Simulation summary

| Formula | Symmetry | System | Method | Remark | Result |
|---|---|---|---|---|---|
| NaHClBr(010) | #8 | slab thickness = 6.6 Å | GGA-PBEsol | - | surface energy per unit area 0.14 J/m2 |
| Ta₂Se₃ (tantalum selenide) | #11 | (110) facet, slab thickness = 11.9 Å | r²SCAN+SOC | - | ionization energy 3.53 eV |
| UNiSn | F-43m | - | GGA-PBEsol | - | mean density of states in a window of roughly ±0.4 eV centred on E_F 2.084 states/eV per atom; spin polarization near the Fermi level 82.05 %; largest local magnetic moment (spin contribution) 1.739 μB |
| Sc-Au-Cu compound Sc₃Au₂Cu | #123 | (101) facet, slab thickness = 12.6 Å | HSE12 | doubtful | work function 3.42 eV |
| Ca3Mg3In2Ga | - | (10-10) film, about 14 Å thick (on the ordered crystal's own axes) | GGA-PBEsol | doubtful | mean density of states in a window of roughly ±0.2 eV centred on E_F 0.599 states/eV per atom |
| CoNi2Al2 | I4/mmm | - | DFT-LDA | doubtful: it includes the strain energy of another functional's geometry | heat of formation -0.56 eV per atom |
| UV₂O₆ (uranium vanadium oxide) | #162 | In at the vanadium position (In_V), 1 out of 6 | LDA+U | - | net magnetic moment of the simulation cell (spin only) 10 μB; largest local magnetic moment (spin contribution) 1.018 μB |
| Ag₂HgSnS₂Se₂ | #42 | - | SevenNet-0 (machine-learned potential) | - | shear modulus (VRH average) 4.82 GPa; modulus of elasticity (Hill average) 13.92 GPa; ν_H 0.446 |
| In₃Ga₄P₇ (indium gallium phosphide) | #160 | - | PET-OMAD-S+D3(BJ) (machine-learned potential) | - | elastic modulus C44 30.67 GPa; ν_H 0.297; theoretical Vickers hardness (H_v, empirical model) 5.405 GPa |
| Li₂IrI₆ (lithium iridium iodide) | #162 | - | r²SCAN+D3(BJ) | doubtful: the cells may be in different spin or electronic states, so their differences needn't come from the stated change | mean density of states in a window of roughly ±0.4 eV centred on E_F 0.733 states/eV per atom |
| TiNb₃S₆ (titanium niobium sulfide) | #182 | P at the S position (P_S), 1 out of 24 | r2SCAN meta-GGA | doubtful: the cells may be in different spin or electronic states, so their differences needn't come from the stated change | relative change in volume per atom 0.173 % |
| HfZr₅B₃N₂ | #8 | - | r2SCAN meta-GGA | - | volume 14.7 Å^3/atom |
| α-SrGeP₂O₈ | - | Si at the P position (Si_P), 1 out of 8 | DD-RSH-CAM | - | theoretical HOMO-LUMO energy gap ΔE_HL 5.617 eV; net magnetic moment of the simulation cell (spin only) 1 μB; largest local magnetic moment (spin contribution) 0.773 μB |
| BaPdGa | P63/mmc | neutral O interstitial, 24-atom cell, from the pure elements | optB88-vdW | doubtful: it includes the strain energy of another functional's geometry | E_f -4.27 eV |
| CaLaNi₄Ge₂ (calcium lanthanum nickel germanide) | #187 | - | r2SCAN meta-GGA | - | mean density of states in a window of roughly ±0.2 eV centred on E_F 0.592 states/eV per atom |
| Zn₃HgS₃Se | #38 | - | HSE06 hybrid DFT | - | hole effective mass (harmonic mean over directions) 0.354 m0 |